formula	symmetry	case	theory	remark	result
TlHgAsS3	Cmce	Cd substituting for Tl, 12.5% Cd	LDA	-	calculated maximum gap around the Fermi energy 0.554 eV; calculated E_gap (HOMO-LUMO) 0.000 eV
TiHfTaSe6	P3m1, #156	neutral Se monovacancy (site 4 of 6), 36-atom simulation cell	rev-vdW-DF2	-	near-Fermi-level density of states (DOS, window half-width ≈ 0.4 eV) 0.322 states/eV per atom
MnFe2Co3Ni4	Pmm2, #25	-	MEAM (force field)	-	bulk modulus B0 189 GPa
Heusler Co2MnGa	Fm-3m, #225	Lu substitutional on Mn, substituted fraction x = 1/8	r²SCAN	-	substitution energy E_sub 0.74 eV
ZrSn3Se8	P2/m, #10	-	HSE06+D3	-	mean layer spacing 6.355 angstrom
Ba2Nb5O9	P4/mmm	-	WC	-	near-Fermi-level density of states (DOS, window half-width ≈ 0.4 eV) 0.206 states/eV per atom
La6In2C	Fm-3m, #225	neutral In-on-La antisite, 36-atom simulation cell	HSE06	-	near-Fermi-level density of states (DOS, window half-width ≈ 0.4 eV) 0.717 states/eV per atom
SrIrZn2(10-10)	P6_3/mmc, #194	slab thickness = 7.4 Å	HSE06	doubtful: it includes the strain energy of another functional's geometry	surface energy γ 0.94 J/m2
PtAuSn4(101)	P4/mmm, #123	slab thickness = 7.6 Å	AM05	-	WF 3.92 eV
AuSn	Pnma	(100) surface, 17.3 Å film	HISS	-	WF 4.40 eV
NaLi5O6	R32	-	MACE-MPA-0+D3(BJ) (machine-learned potential)	-	average volume per atom 9.4 Å³/atom
AgCu2BiF8	I422, #97	neutral Ag self-interstitial, 24-atom supercell, referenced to the pure elements	PBEsol	-	E_form 1.29 eV
V3Cr2	I4/mmm, #139	W substitutional on Cr, substituted fraction x = 1/10	HSE12	-	near-Fermi-level density of states (DOS, window half-width ≈ 0.4 eV) 0.846 states/eV per atom
TiSn4S2Se8	P3m1, #156	neutral S-on-Se antisite (site 4 of 8), 45-atom simulation cell	HSE06+D3	-	mean radial displacement of the defect's first coordination shell (positive outward) -0.024 angstrom; largest displacement of a host atom 0.029 angstrom
CsIBr2	R-3m	-	r²SCAN	-	hole effective mass (harmonic mean over directions) 1.455 m₀
Zr5TaRu8Al2	P2/m, #10	-	r²SCAN	-	mean Al–neighbor distance (14 nearest neighbors) 2.924 angstrom
Y2Mn3NiSi4	P-4m2, #115	-	vdW-DF2	-	magnetic moment per atom 0.47 μ_B/atom
Ti2Rh	I4/mmm, #139	Li substitutional on Rh, substituted fraction x = 1/9	PET-OMat-S (machine-learned potential)	-	substitution energy E_sub 2.15 eV
Ba5Ga5Sn	P-6m2, #187	Y substitutional on Ba (14-fold site), substituted fraction x = 1/15	PBEsol	-	near-Fermi-level density of states (DOS, window half-width ≈ 0.4 eV) 0.443 states/eV per atom
Ba5Sr4	I4/mmm, #139	neutral H in an interstitial position, 27-atom simulation cell	r²SCAN	-	near-Fermi-level density of states (DOS, window half-width ≈ 0.4 eV) 1.361 states/eV per atom
TiMoSi3C5	P3m1	-	LDA	-	near-Fermi-level density of states (DOS, window half-width ≈ 0.4 eV) 0.341 states/eV per atom
Ca4La	R-3m, #166	neutral Ca monovacancy (next to 9 Ca and 3 La), 35-atom host supercell, Ca-rich regime	HSE06	doubtful: it includes the strain energy of another functional's geometry	E_form 1.14 eV
AgZnAlSe3	P1, #1	-	PBEsol	-	bulk modulus B0 62 GPa
TbH2O2Cl(010)	P2_1/m, #11	slab thickness = 3.6 Å	HSE06	not the ground state	magnetic moment per atom 1.00 μ_B/atom
YSc3Ge8	C222	-	HSE06	doubtful: the cell and its end members may not have kept one structure	alloy formation enthalpy from the I41/amd parent compounds YGe2 and ScGe2 13.99 meV per atom
CuPtF6	P-1	Cr substituting for Cu (site 1 of 2), 1 in 6	PBEsol+U	-	calculated E_gap (HOMO-LUMO) 0.000 eV
In7P5Sb2	Cm, #8	-	r²SCAN	-	lattice parameter a 7.452 angstrom; lattice parameter b 4.299 angstrom; unit cell dimension c 24.87 angstrom
Ir3Rh(111)	Pm-3m, #221	slab thickness = 8.8 Å	r2SCAN+SOC	-	WF 5.45 eV
ScPdAuAg	I-4m2	(100) surface, 8.0 Å film	PBEsol	-	calculated electronic band gap 0.00 eV
Ni4Au3In3	P2/m	-	HSE06	-	ΔHf -0.07 eV atom⁻¹
Ti2Ru	Cmcm	-	r2SCAN+D3(BJ)-ATM	-	average volume per atom 15.1 Å³/atom
Pd2Sn3(0001)	P6_3/mmc, #194	slab thickness = 6.5 Å	LDA	-	surface energy γ 0.95 J/m2